First-principles data

Crystal  Space group  System  Functional  Surface formation energy [J/m^2]
ordered Ge0.25Si0.75  #166  (01-18) slab  r2SCAN+rVV10  1.50